First-principles data

[hybrid DFT (HSE06)] V2Ru3Ir3 in Pm, neutral Ru on the vanadium site (Ru_V) (site 1 of 2), 32-atom cell, μi = μi(pure element) (remark: doubtful: it includes the strain energy of another functional's geometry): E_f = 0.75 eV
[BLYP] Ir3InAl2 in P4/mmm, neutral interstitial N atom (N_i), 24-atom cell, μi = μi(pure element) (remark: doubtful: it includes the strain energy of another functional's geometry): E_f = 3.58 eV
[PET-OMAD-S (machine-learned potential)] Ta8Mo in I4/mmm, neutral interstitial C atom (C_i), 27-atom cell, μi = μi(pure element): E_f = -0.98 eV
[DFT (r2SCAN)] TaNb3N4 in Amm2, neutral N vacancy (next to 4 Nb and 2 Ta), 24-atom cell, from the pure elements: E_f = 4.88 eV
[DFT (PBEsol)] Fr2GeAs2 in C2/c, neutral native Ge interstitial (Ge_i), 30-atom cell, μi = μi(pure element): E_f = 1.17 eV
[DFT (PBEsol)] Pd3Cu13 in Amm2, neutral Pd-on-Cu antisite (site 6 of 7), 32-atom cell, Pd-rich: E_f = -0.10 eV
[PET-OMat-S (machine-learned potential)] MgCd2HgS4 in P3m1, neutral vacant Mg site (Vac_Mg), 32-atom cell, μi = μi(pure element): E_f = 5.34 eV
[hybrid DFT (HSE06)] VCo4Al5 in P4/mmm, neutral vacant vanadium site (Va_V), 40-atom cell, μi = μi(pure element) (remark: doubtful: it includes the strain energy of another functional's geometry): E_f = 1.53 eV